| formula | symmetry | system | method | remark | result |
|---|---|---|---|---|---|
| triclinic Ag₂SnAsSe₄ | P1, triclinic | - | r2SCAN | - | lattice constant a 4.149 Å; lattice constant b 6.861 Å; lattice constant c 6.959 Å |
| rhombohedral Sc₃Zr₅N₈ | R3̄m, rhombohedral | C_N (next to 3 Sc and 3 Zr), 1 in every 16 substituted | r2SCAN | - | density of states within about 0.4 eV of the Fermi level 0.248 states/eV per atom |
| Sr2CN2F2 | P-3m1 | (11-20) surface, 4.0 Å film | HSE06 | - | computed band gap 4.1 eV |
| tetragonal Zr₂HfNbSi₄Bi₄ | I4mm, tetragonal | - | PBEsol | - | energy of formation -0.4 eV/atom |
| BaRh2F12 | P-1 | neutral F vacancy (site 1 of 6), 30-atom cell, from the pure elements | r2SCAN+D3(BJ) | - | defect formation energy 2.4 eV |
| tetragonal MgMoRh₂ | P4/mmm, tetragonal | Cd_Mg, 1 in every 8 substituted | HSE06 | - | substitution energy 0.7 eV |
| tetragonal Ir₂PtNiAl₄ | P4mm, tetragonal | Ru_Ir (8-fold site), 1 in every 8 substituted | BLYP | - | density of states within about 0.4 eV of the Fermi level 0.299 states/eV per atom |
| tetragonal CsBr₂ | I4/mmm, tetragonal | (110) slab, 6.9 Å thick film | HISS+SOC | - | electron affinity 2.9 eV |
| orthorhombic ordered In₀.₂₅Ga₀.₂₅Al₀.₅Sb | Amm2, orthorhombic | neutral Cuᵢ, 32 atoms per supercell, pure elements as reference | PBEsol | - | defect formation energy 1.4 eV |
| trigonal SrFeO₆I | P312, trigonal | (112̄0) slab, 5.2 Å thick film | r2SCAN+rVV10 | not the ground state; doubtful: it includes the strain energy of another functional's geometry | surface energy 0.9 J/m2 |
| Y2GeMoO8 | I-4 | - | DD-RSH-CAM | - | computed widest gap near the Fermi level 5.095 eV; computed gap between filled and empty levels 5.095 eV |
| tetragonal Ca₂FeO₃Br | P4/nmm, tetragonal | two-dimensional (2D) nanosheet, thickness 1 layer | rVV10 | not the ground state | energy of formation -2.4 eV/atom |
| Ir₄Co | - | (0001)-oriented slab, film thickness ~11 Å, {111}-oriented with respect to the parent cubic axes, Pt in place of the outermost Ir | MS1 | - | net moment 0.2 μB/atom |
| orthorhombic TaPt₂ | Immm, orthorhombic | (010) slab, 9.8 Å thick film | r2SCAN | - | work function 4.8 eV |
| Heusler NdCu₂In | - | (110) slab, 4.7 Å thick film | PBEsol+SOC | - | density of states within about 0.2 eV of the Fermi level 1.926 states/eV per atom; largest spin moment on one atom 3.235 μB; largest orbital moment on one atom, in size 2.154 μB |
| orthorhombic ordered Hg₀.₂Zn₀.₈S₀.₆Se₀.₄ | Imm2, orthorhombic | (100) slab, 3.9 Å thick film | HISS | - | ionization energy 6.6 eV |